Relaxed structures from a DFT study of interstitial O at the perfect basal screw dislocation in AlN (P63mc)

They can include metastable forms and reference structures, such as a clean host or a free molecule. Learned potentials proposed many of the starting structures, and made any amorphous part.

The defect in the perfect supercell (Al288N288O, charge -1, net moment 1 μB), relaxed in r2SCAN:
577
Lattice="16.144 -14.9349 0 16.144 14.9349 0 0 0 12.4276" pbc="T T T"
Al 14.381 -12.453 0.01
N 14.35 -10.549 0.007
Al 17.93 -10.112 0.009
Al 12.555 -9.971 0.002
N 12.542 -8.068 0.003
N 17.931 -8.111 0.008
Al 8.963 -7.487 0.002
N 8.962 -5.587 0.001
N 14.336 -5.567 -0.001
N 25.118 -5.582 -0.001
Al 7.168 -5 -0.001
Al 12.545 -4.988 0.001
Al 17.934 -5.012 0.001
N 12.546 -3.09 0
N 17.935 -3.103 0.001
N 23.323 -3.093 0
N 28.699 -3.102 0.003
Al 3.633 -2.603 0.004
Al 14.344 -2.512 0
Al 19.728 -2.515 -0.001
Al 25.116 -2.507 0.001
N 3.673 -0.76 0.023
N 14.344 -0.61 0
N 19.729 -0.612 0
N 25.115 -0.607 0.002
N 30.495 -0.615 0.006
Al 12.549 -0.02 -0.001
Al 17.934 -0.026 0
Al 23.32 -0.023 0.001
Al 28.709 -0.013 0.003
N 17.935 1.875 0
N 23.319 1.878 0.002
N 28.714 1.888 0.007
Al 14.346 2.465 -0.001
Al 19.729 2.462 0.001
Al 25.114 2.468 0.002
N 14.348 4.365 -0.001
N 19.729 4.362 0.001
N 25.109 4.367 0.003
Al 17.935 4.95 0
Al 23.317 4.952 0.002
N 17.935 6.849 0
N 23.316 6.848 0.001
N 12.554 6.853 -0.001
Al 14.347 7.436 0.002
Al 19.73 7.436 0
N 14.346 9.331 0.006
N 19.732 9.335 0.001
Al 12.556 9.934 0.001
Al 17.935 9.919 0
N 17.793 -12.131 0.245
Al 20.634 -9.954 1.536
Al 17.037 -7.514 1.549
Al 20.626 -5.002 1.546
N 0.913 -0.607 1.522
Al 4.477 -0.038 1.544
Al 31.401 -0.007 1.55
N 4.438 1.865 1.514
Al 6.241 2.47 1.529
N 15.203 -13.046 1.605
N 11.652 -10.559 1.558
Al 15.187 -9.907 1.579
N 9.856 -8.075 1.556
N 20.635 -8.051 1.562
N 15.207 -8.022 1.561
Al 11.649 -7.479 1.556
Al 22.423 -7.477 1.55
N 6.283 -5.604 1.556
N 11.649 -5.579 1.555
N 17.034 -5.592 1.554
N 22.427 -5.576 1.552
Al 9.856 -4.993 1.554
Al 15.243 -5.001 1.555
Al 26.012 -4.995 1.553
N 4.497 -3.148 1.58
N 9.855 -3.094 1.553
N 15.241 -3.096 1.555
N 20.629 -3.097 1.551
N 26.012 -3.095 1.554
Al 6.274 -2.511 1.556
Al 11.648 -2.503 1.553
Al 17.036 -2.514 1.552
Al 22.422 -2.511 1.553
Al 27.806 -2.506 1.554
N 6.281 -0.612 1.557
N 11.65 -0.604 1.552
N 17.036 -0.611 1.553
N 22.422 -0.609 1.554
N 27.806 -0.606 1.556
Al 9.854 -0.015 1.55
Al 15.242 -0.024 1.552
Al 20.627 -0.026 1.553
Al 26.013 -0.017 1.555
N 9.862 1.883 1.551
N 15.244 1.877 1.552
N 20.627 1.875 1.554
N 26.009 1.882 1.556
Al 11.654 2.469 1.552
Al 17.038 2.462 1.553
Al 22.421 2.464 1.555
Al 27.805 2.474 1.556
N 6.283 4.373 1.552
N 11.659 4.369 1.552
N 17.039 4.362 1.553
N 22.419 4.364 1.556
Al 9.864 4.961 1.55
Al 15.245 4.951 1.553
Al 20.626 4.951 1.555
Al 26.004 4.96 1.556
N 15.246 6.85 1.554
N 20.625 6.85 1.555
N 9.868 6.862 1.551
Al 11.66 7.447 1.552
Al 17.039 7.438 1.554
Al 22.422 7.437 1.555
N 11.661 9.347 1.554
N 17.039 9.337 1.554
Al 15.245 9.929 1.554
Al 20.633 9.906 1.567
N 15.246 11.829 1.554
Al 17.038 12.409 1.556
N 16.952 -10.4 1.692
Al 16.914 -12.313 1.763
Al 14.306 -12.45 3.141
N 14.311 -10.548 3.131
N 19.722 -10.547 3.096
Al 12.531 -9.962 3.121
N 12.538 -8.062 3.115
N 23.323 -8.07 3.103
N 17.946 -8.02 3.134
Al 8.962 -7.486 3.11
Al 14.331 -7.46 3.119
Al 19.739 -7.463 3.108
N 8.963 -5.586 3.11
N 14.336 -5.565 3.116
N 19.734 -5.565 3.108
N 25.115 -5.583 3.106
Al 7.169 -4.999 3.109
Al 12.544 -4.987 3.11
Al 17.932 -5.001 3.104
Al 23.321 -4.993 3.105
N 7.171 -3.101 3.111
N 12.545 -3.089 3.107
N 17.934 -3.096 3.106
N 23.322 -3.093 3.107
N 28.702 -3.097 3.108
Al 3.586 -2.514 3.108
Al 8.96 -2.503 3.108
Al 14.342 -2.508 3.106
Al 19.729 -2.514 3.104
Al 25.115 -2.507 3.107
N 3.58 -0.614 3.107
N 8.962 -0.604 3.107
N 14.343 -0.607 3.106
N 19.729 -0.611 3.107
N 25.115 -0.607 3.109
N 30.5 -0.607 3.107
Al 1.791 -0.006 3.096
Al 7.165 -0.012 3.104
Al 12.548 -0.019 3.105
Al 17.935 -0.026 3.106
Al 23.32 -0.021 3.107
Al 28.703 -0.018 3.11
N 7.158 1.886 3.091
N 12.553 1.881 3.104
N 17.936 1.875 3.106
N 23.318 1.879 3.108
N 28.673 1.881 3.123
Al 3.561 2.483 3.076
Al 8.954 2.473 3.098
Al 14.346 2.465 3.106
Al 19.73 2.463 3.107
Al 25.112 2.469 3.11
N 8.969 4.373 3.103
N 14.348 4.365 3.106
N 19.729 4.362 3.108
N 25.108 4.369 3.111
Al 17.935 4.95 3.107
Al 7.173 4.962 3.099
Al 12.555 4.957 3.104
Al 23.315 4.954 3.11
N 17.934 6.848 3.107
N 12.557 6.857 3.105
N 23.314 6.852 3.111
Al 14.35 7.444 3.107
Al 19.727 7.435 3.112
Al 8.97 7.451 3.104
N 14.35 9.343 3.108
N 19.726 9.329 3.115
Al 12.558 9.938 3.107
Al 17.936 9.929 3.109
N 17.935 11.828 3.107
Al 14.353 12.43 3.108
N 17.911 -13.046 3.156
Al 17.941 -9.905 3.159
Al 20.627 -9.967 4.649
N 4.471 1.892 4.638
Al 6.265 2.476 4.647
N 15.232 -13.04 4.677
Al 17.03 -12.446 4.699
N 11.641 -10.56 4.673
N 17.031 -10.544 4.685
Al 15.238 -9.959 4.67
N 9.854 -8.073 4.665
N 15.238 -8.056 4.665
N 20.633 -8.064 4.659
Al 11.646 -7.477 4.667
Al 17.033 -7.457 4.671
Al 22.424 -7.481 4.656
N 6.272 -5.591 4.662
N 11.648 -5.578 4.664
N 17.03 -5.561 4.666
N 22.424 -5.579 4.658
Al 9.855 -4.992 4.663
Al 15.237 -4.983 4.666
Al 20.63 -4.988 4.659
Al 26.012 -4.995 4.659
N 4.478 -3.102 4.665
N 9.857 -3.093 4.662
N 15.239 -3.085 4.663
N 20.63 -3.089 4.661
N 26.013 -3.095 4.661
Al 6.27 -2.504 4.661
Al 11.65 -2.503 4.662
Al 17.037 -2.509 4.66
Al 22.424 -2.506 4.66
Al 27.807 -2.506 4.662
N 0.894 -0.607 4.654
N 6.27 -0.605 4.659
N 11.651 -0.604 4.66
N 17.037 -0.608 4.66
N 22.423 -0.606 4.661
N 27.805 -0.608 4.665
Al 4.474 -0.009 4.657
Al 9.856 -0.014 4.659
Al 15.242 -0.023 4.659
Al 20.627 -0.024 4.66
Al 26.011 -0.019 4.663
Al 31.392 -0.009 4.664
N 9.859 1.885 4.652
N 15.244 1.877 4.658
N 20.627 1.876 4.66
N 25.999 1.88 4.667
Al 11.652 2.47 4.656
Al 17.038 2.462 4.66
Al 22.421 2.465 4.663
Al 27.788 2.475 4.674
N 6.277 4.378 4.653
N 11.659 4.37 4.657
N 17.038 4.361 4.66
N 22.419 4.364 4.663
Al 9.865 4.961 4.655
Al 15.246 4.953 4.659
Al 20.625 4.951 4.662
Al 25.997 4.962 4.668
N 20.625 6.848 4.663
N 9.869 6.862 4.656
N 15.246 6.852 4.659
Al 11.661 7.449 4.658
Al 17.039 7.442 4.66
Al 22.417 7.445 4.663
N 11.662 9.349 4.66
N 17.039 9.34 4.66
Al 15.247 9.937 4.661
Al 20.623 9.935 4.664
N 15.247 11.835 4.661
Al 17.04 12.431 4.661
N 17.935 -13.047 6.214
Al 14.339 -12.452 6.231
N 14.337 -10.551 6.222
N 19.73 -10.549 6.203
Al 12.547 -9.968 6.222
Al 17.937 -9.95 6.218
N 12.545 -8.067 6.218
N 23.325 -8.068 6.207
N 17.937 -8.05 6.214
Al 8.96 -7.484 6.218
Al 14.341 -7.476 6.22
Al 19.732 -7.473 6.209
N 8.96 -5.585 6.216
N 14.339 -5.575 6.217
N 19.731 -5.572 6.211
N 25.116 -5.582 6.212
Al 7.166 -4.995 6.216
Al 12.546 -4.991 6.217
Al 17.935 -4.987 6.216
Al 23.322 -4.993 6.211
N 7.167 -3.096 6.215
N 12.548 -3.091 6.215
N 17.936 -3.087 6.215
N 23.322 -3.093 6.213
N 28.703 -3.097 6.215
Al 3.583 -2.501 6.217
Al 8.958 -2.503 6.215
Al 14.342 -2.503 6.216
Al 19.731 -2.506 6.214
Al 25.115 -2.506 6.214
N 3.584 -0.604 6.214
N 8.96 -0.604 6.212
N 14.343 -0.604 6.214
N 19.73 -0.606 6.214
N 25.113 -0.607 6.217
N 30.495 -0.605 6.217
Al 1.789 -0.009 6.221
Al 7.163 -0.012 6.213
Al 12.549 -0.018 6.213
Al 17.934 -0.025 6.214
Al 23.32 -0.021 6.216
Al 28.703 -0.015 6.219
N 7.171 1.888 6.2
N 12.553 1.881 6.209
N 17.935 1.875 6.214
N 23.316 1.878 6.218
N 28.691 1.885 6.222
Al 3.583 2.481 6.202
Al 8.963 2.474 6.206
Al 14.347 2.465 6.211
Al 19.729 2.461 6.215
Al 25.109 2.469 6.222
N 8.971 4.375 6.207
N 14.349 4.364 6.211
N 19.729 4.359 6.214
N 25.104 4.369 6.221
Al 17.936 4.949 6.213
Al 7.175 4.965 6.204
Al 12.557 4.957 6.209
Al 23.313 4.956 6.218
N 17.936 6.847 6.211
N 12.558 6.857 6.21
N 23.312 6.855 6.216
Al 14.35 7.445 6.212
Al 19.728 7.442 6.215
Al 8.972 7.452 6.209
N 14.351 9.344 6.212
N 19.727 9.341 6.216
Al 12.559 9.939 6.213
Al 17.934 9.937 6.214
N 17.934 11.835 6.212
Al 14.355 12.431 6.217
N 17.031 -10.533 7.745
N 4.491 1.89 7.745
N 15.241 -13.045 7.771
Al 17.034 -12.431 7.753
N 11.651 -10.561 7.774
Al 15.242 -9.963 7.775
Al 20.633 -9.962 7.755
N 9.857 -8.074 7.77
N 15.238 -8.059 7.771
N 20.635 -8.059 7.755
Al 11.651 -7.481 7.772
Al 17.036 -7.471 7.769
Al 22.426 -7.478 7.76
N 6.272 -5.591 7.769
N 11.649 -5.581 7.77
N 17.032 -5.57 7.765
N 22.425 -5.576 7.763
Al 9.856 -4.993 7.769
Al 15.24 -4.99 7.769
Al 20.629 -4.991 7.765
Al 26.013 -4.995 7.765
N 4.478 -3.099 7.768
N 9.857 -3.094 7.767
N 15.24 -3.09 7.768
N 20.63 -3.09 7.766
N 26.012 -3.095 7.766
Al 6.269 -2.501 7.769
Al 11.65 -2.504 7.768
Al 17.037 -2.51 7.77
Al 22.424 -2.508 7.767
Al 27.805 -2.505 7.768
N 0.901 -0.603 7.774
N 6.27 -0.603 7.766
N 11.652 -0.605 7.766
N 17.036 -0.608 7.768
N 22.423 -0.608 7.769
N 27.803 -0.606 7.771
Al 4.472 -0.008 7.777
Al 9.856 -0.015 7.766
Al 15.242 -0.022 7.768
Al 20.627 -0.025 7.769
Al 26.012 -0.017 7.77
Al 31.399 -0.012 7.775
N 9.868 1.884 7.757
N 15.243 1.878 7.766
N 20.627 1.875 7.769
N 26.011 1.882 7.774
Al 6.279 2.479 7.759
Al 11.658 2.47 7.762
Al 17.038 2.462 7.767
Al 22.421 2.464 7.771
Al 27.808 2.473 7.781
N 6.285 4.382 7.756
N 11.663 4.37 7.762
N 17.039 4.361 7.766
N 22.418 4.362 7.77
Al 15.245 4.95 7.764
Al 20.626 4.949 7.767
Al 9.87 4.963 7.759
Al 26.004 4.96 7.772
N 15.245 6.847 7.763
N 20.626 6.845 7.765
N 9.87 6.863 7.761
Al 11.662 7.448 7.763
Al 17.037 7.435 7.763
Al 22.416 7.445 7.769
N 11.661 9.347 7.764
N 17.036 9.329 7.76
Al 15.248 9.933 7.766
Al 20.623 9.937 7.768
N 15.249 11.832 7.769
Al 17.045 12.436 7.771
N 17.931 -13.001 9.252
Al 14.38 -12.464 9.347
N 14.338 -10.561 9.324
N 19.74 -10.537 9.3
Al 12.553 -9.973 9.325
Al 17.939 -9.948 9.298
N 12.546 -8.07 9.323
N 23.329 -8.06 9.31
N 17.945 -8.043 9.306
Al 8.962 -7.486 9.323
Al 14.342 -7.474 9.324
Al 19.735 -7.473 9.311
N 8.961 -5.587 9.321
N 14.34 -5.574 9.32
N 19.733 -5.571 9.315
N 25.118 -5.58 9.318
Al 7.168 -4.996 9.322
Al 12.548 -4.992 9.323
Al 17.933 -5.004 9.326
Al 23.322 -4.994 9.319
N 7.169 -3.098 9.32
N 12.547 -3.091 9.322
N 17.934 -3.098 9.322
N 23.322 -3.093 9.32
N 28.696 -3.101 9.319
Al 3.58 -2.505 9.326
Al 8.958 -2.502 9.321
Al 14.343 -2.508 9.323
Al 19.729 -2.515 9.323
Al 25.116 -2.507 9.321
N 3.577 -0.606 9.332
N 8.961 -0.604 9.318
N 14.344 -0.607 9.321
N 19.729 -0.612 9.322
N 25.115 -0.607 9.324
N 30.485 -0.613 9.319
Al 7.162 -0.007 9.323
Al 12.549 -0.019 9.32
Al 17.935 -0.026 9.322
Al 23.32 -0.022 9.323
Al 28.704 -0.014 9.325
N 7.194 1.891 9.302
N 12.553 1.881 9.318
N 17.935 1.875 9.321
N 23.32 1.877 9.324
N 28.713 1.885 9.333
Al 3.593 2.49 9.304
Al 8.975 2.477 9.311
Al 14.347 2.465 9.32
Al 19.729 2.462 9.322
Al 25.114 2.469 9.327
N 8.982 4.378 9.311
N 14.349 4.365 9.319
N 19.728 4.361 9.322
N 25.108 4.368 9.325
Al 17.934 4.948 9.32
Al 7.189 4.974 9.306
Al 12.554 4.955 9.318
Al 23.316 4.953 9.322
N 17.934 6.846 9.319
N 12.554 6.854 9.318
N 23.314 6.851 9.32
Al 14.348 7.436 9.315
Al 19.73 7.429 9.318
Al 8.974 7.454 9.316
N 14.345 9.33 9.312
N 19.732 9.319 9.314
Al 12.557 9.935 9.318
Al 17.942 9.908 9.308
N 17.945 11.79 9.3
Al 14.347 12.423 9.32
Al 1.787 0.027 9.363
N 17.014 -10.489 10.792
N 0.831 -0.758 10.812
N 4.552 1.935 10.835
Al 17.012 12.333 10.834
N 15.296 -13.071 10.9
Al 17.122 -12.447 10.922
N 11.654 -10.562 10.88
Al 15.25 -9.953 10.867
Al 20.653 -9.951 10.853
N 9.857 -8.075 10.876
N 15.227 -8.051 10.878
N 20.64 -8.046 10.854
Al 11.651 -7.483 10.876
Al 17.045 -7.518 10.886
Al 22.427 -7.478 10.868
N 6.281 -5.605 10.874
N 11.649 -5.582 10.875
N 17.036 -5.595 10.876
N 22.429 -5.576 10.872
Al 9.857 -4.994 10.875
Al 15.246 -5 10.874
Al 20.627 -5.006 10.876
Al 26.013 -4.995 10.873
N 4.492 -3.145 10.854
N 9.856 -3.095 10.874
N 15.242 -3.096 10.874
N 20.629 -3.099 10.875
N 26.012 -3.095 10.875
Al 6.265 -2.497 10.87
Al 11.649 -2.503 10.874
Al 17.038 -2.514 10.876
Al 22.422 -2.512 10.874
Al 27.807 -2.507 10.875
N 6.263 -0.601 10.869
N 11.651 -0.604 10.873
N 17.037 -0.612 10.875
N 22.422 -0.61 10.876
N 27.806 -0.607 10.879
Al 4.445 0.029 10.897
Al 9.855 -0.014 10.872
Al 15.242 -0.024 10.875
Al 20.627 -0.026 10.875
Al 26.014 -0.018 10.877
Al 31.4 -0.039 10.874
N 9.864 1.886 10.871
N 15.244 1.877 10.873
N 20.627 1.875 10.875
N 26.014 1.881 10.879
Al 6.303 2.501 10.856
Al 11.656 2.47 10.872
Al 17.038 2.462 10.874
Al 22.421 2.464 10.876
Al 27.813 2.473 10.882
N 6.313 4.4 10.854
N 11.66 4.369 10.872
N 17.038 4.362 10.874
N 22.419 4.363 10.876
Al 20.626 4.949 10.875
Al 9.865 4.962 10.87
Al 15.244 4.951 10.873
Al 26.007 4.959 10.878
N 20.626 6.847 10.875
N 9.868 6.863 10.871
N 15.244 6.851 10.873
Al 11.66 7.446 10.872
Al 17.039 7.436 10.873
Al 22.422 7.436 10.875
N 11.662 9.346 10.873
N 17.038 9.335 10.871
Al 15.232 9.905 10.872
Al 20.631 9.908 10.862
N 15.215 11.787 10.872
O 2.273 1.186 11.607
Al 1.848 -0.325 12.334
N 19.814 -10.49 12.4
N 23.323 -8.064 12.426
Al 14.334 -7.463 12.425
Al 19.717 -7.519 12.422
N 19.728 -5.596 12.426
Al 23.323 -4.994 12.426
N 7.165 -3.101 12.425
Al 8.956 -2.504 12.426
N 8.96 -0.605 12.425
Al 7.159 -0.012 12.42
N 7.177 1.888 12.421
N 12.553 1.88 12.426
Al 3.505 2.487 12.374
Al 8.963 2.475 12.426
N 8.973 4.376 12.425
Al 7.174 4.968 12.423
Al 12.553 4.955 12.426
Al 8.97 7.451 12.425
N 17.938 11.822 12.422
Al 14.35 12.42 12.426
